Calculations on a neutral platinum monovacancy in Pd2PtFe3 [Cmmm, No. 65] (36-atom cell) with PBEsol yield an electronic density of states near the Fermi level (within about 0.4 eV) of 0.792 states/eV per atom, a degree of spin polarisation around EF of -52.06 %, a total magnetic moment per cell of 58.71 μ_B and a maximum atom-resolved spin moment of 3.003 μ_B. Calculations on CrTa2C3 [P-3m1, No. 164] with r²SCAN+rVV10 yield an electronic density of states near the Fermi level (within about 0.4 eV) of 0.286 states/eV per atom, a degree of spin polarisation around EF of 10.89 % and a maximum atom-resolved spin moment of 2.317 μ_B. Calculations on CuAu14Ge [Amm2, No. 38] with MS-B86bl yield an electronic density of states near the Fermi level (within about 0.4 eV) of 0.322 states/eV per atom. Calculations on neutral zirconium on the rhodium site (site 3 of 3) in Rh4ZrLa2Sb3 [P-4m2, No. 115] (30-atom cell) with WC yield an electronic density of states near the Fermi level (within about 0.4 eV) of 0.785 states/eV per atom. Calculations on LaCaSe2 [I41/amd, No. 141] with optPBE-vdW yield an electronic density of states near the Fermi level (within about 0.4 eV) of 0.444 states/eV per atom. With rev-vdW-DF2, we obtain for Ta substituting for Hf in Hf2Ge [I4/mcm] (1 in 16) an electronic density of states near the Fermi level (within about 0.4 eV) of 0.425 states/eV per atom. Calculations on a neutral C vacancy (site 3 of 6) in Hf2WSi3C6 [P3m1] (36-atom cell) with PBEsol yield an electronic density of states near the Fermi level (within about 0.4 eV) of 0.288 states/eV per atom. Calculations on a neutral nickel monovacancy (site 2 of 2) in RuNi2CaO6 [R3, No. 146] (40-atom cell) with r2SCAN yield an electronic density of states near the Fermi level (within about 0.4 eV) of 0.154 states/eV per atom, a degree of spin polarisation around EF of 60.20 %, a total magnetic moment per cell of 20 μ_B and a maximum atom-resolved spin moment of 1.663 μ_B. Calculations on A15 Ti3Ir [Pm-3n] with r2SCAN yield an electronic density of states near the Fermi level (within about 0.4 eV) of 1.234 states/eV per atom. Calculations on NbZr3C4 [Cmmm, No. 65] with r²SCAN+SOC yield an electronic density of states near the Fermi level (within about 0.4 eV) of 0.225 states/eV per atom. With LDA, we obtain for a neutral yttrium monovacancy in FeYGe2 [R-3m, No. 166] (32-atom cell) (remark: not the ground state) an electronic density of states near the Fermi level (within about 0.4 eV) of 0.857 states/eV per atom, a degree of spin polarisation around EF of -40.80 % and a maximum atom-resolved spin moment of 1.958 μ_B. Calculations on neutral carbon in an interstitial position in In4Pd2Rh [I4/mmm, No. 139] (28-atom cell) with HSE06 yield an electronic density of states near the Fermi level (within about 0.4 eV) of 0.346 states/eV per atom. Calculations on neutral niobium on the titanium site (site 1 of 2) in Ti3Nb2C5 [C2/m, No. 12] (30-atom cell) with r²SCAN+SOC yield an electronic density of states near the Fermi level (within about 0.4 eV) of 0.288 states/eV per atom. Calculations on a tungsten dopant on a tantalum site (site 1 of 2) in RhTa [Pmma, No. 51] (1 in 12) with PBEsol yield an electronic density of states near the Fermi level (within about 0.4 eV) of 0.782 states/eV per atom. With rev-vdW-DF2, we obtain for Zr3Hf3Sc2N8 [Fmmm, No. 69] an electronic density of states near the Fermi level (within about 0.4 eV) of 0.296 states/eV per atom. With r2SCAN, we obtain for Zn substituting for Mg (next to 1 Al, 4 Cu and 8 Mg) in Mg2CuAl [P4mm] (1 in 16) an electronic density of states near the Fermi level (within about 0.4 eV) of 0.318 states/eV per atom. With r²SCAN+rVV10, we obtain for neutral cobalt on the nickel site (site 1 of 2) in GaNi2Co5 [Amm2, No. 38] (32-atom cell) an electronic density of states near the Fermi level (within about 0.4 eV) of 0.793 states/eV per atom, a degree of spin polarisation around EF of -61.02 %, a total magnetic moment per cell of 40.48 μ_B and a maximum atom-resolved spin moment of 1.993 μ_B. Calculations on Ti2CaO4 [Cmcm, No. 63] with LDA yield an electronic density of states near the Fermi level (within about 0.4 eV) of 0.423 states/eV per atom. With LDA, we obtain for neutral bromine on the tellurium site in CoTeBr [Pmmn, No. 59] (24-atom cell) an electronic density of states near the Fermi level (within about 0.4 eV) of 1.098 states/eV per atom, a total magnetic moment per cell of 0.008 μ_B and a maximum atom-resolved spin moment of 0.004 μ_B. With r2SCAN, we obtain for Al8Rh7Co [Cmmm, No. 65] (middle pair) an electronic density of states near the Fermi level (within about 0.4 eV) of 0.322 states/eV per atom and a pair interaction energy (negative = attractive) of -0.014 eV. With BLYP, we obtain for Pd2CoFeP2 [P-4m2, No. 115] an electronic density of states near the Fermi level (within about 0.4 eV) of 0.588 states/eV per atom. With BEEF-vdW, we obtain for CaPdAs2 [P21/m] an electronic density of states near the Fermi level (within about 0.4 eV) of 0.352 states/eV per atom. With r²SCAN+SOC, we obtain for A15 AuTa3 [Pm-3n, No. 223] (remark: doubtful: the average over energy may be far from the value at the Fermi level itself, and can even change the other way) an electronic density of states near the Fermi level (within about 0.4 eV) of 1.019 states/eV per atom. With optB86b-vdW, we obtain for Ni substituting for Zn in Zn2AlTe4 [P-42m] (1 in 8) an electronic density of states near the Fermi level (within about 0.4 eV) of 0.531 states/eV per atom. Calculations on MoTaS2Se2 [P2/m, No. 10] with r²SCAN+SOC yield an electronic density of states near the Fermi level (within about 0.4 eV) of 0.457 states/eV per atom. With GAM, we obtain for Ni2YbAs2 [Fmmm, No. 69] an electronic density of states near the Fermi level (within about 0.4 eV) of 0.533 states/eV per atom. Calculations on Al2Au4Sr3 [C2/m, No. 12] with HSE06 yield an electronic density of states near the Fermi level (within about 0.4 eV) of 0.455 states/eV per atom. Calculations on a gold dopant on a zinc site (site 2 of 5) in GaZn7Ca2 [P-4m2, No. 115] (14.3% Au) with LDA yield an electronic density of states near the Fermi level (within about 0.4 eV) of 0.414 states/eV per atom. Calculations on Ru2PtNiAl4 [Pmm2] with mBEEF yield an electronic density of states near the Fermi level (within about 0.4 eV) of 0.255 states/eV per atom. Calculations on a neutral oxygen monovacancy (5-fold site) in RuCa6O8 [I4/mmm, No. 139] (30-atom cell) with r2SCAN (remark: doubtful: the average over energy may be far from the value at the Fermi level itself, and can even change the other way) yield an electronic density of states near the Fermi level (within about 0.4 eV) of 0.117 states/eV per atom and a degree of spin polarisation around EF of -98.42 %. With optB86b-vdW, we obtain for a bismuth dopant on a palladium site (4-fold site) in CuPd2Co3Se8 [R3m, No. 160] (1 in 4) an electronic density of states near the Fermi level (within about 0.4 eV) of 0.520 states/eV per atom. With PBEsol, we obtain for a neutral nitrogen monovacancy in Zn4Ba4N [I4/mmm, No. 139] (36-atom cell) an electronic density of states near the Fermi level (within about 0.4 eV) of 0.738 states/eV per atom.